Calculated properties

InAl2GaPAs3 in Pm, +1% biaxial strain in the (001) plane by DFT (PBEsol) → average electron effective mass 0.08 m₀
ordered ScI1.5Br1.5 in R3, No. 146 by HSE06 hybrid DFT → calculated E_g^dir 3.496 eV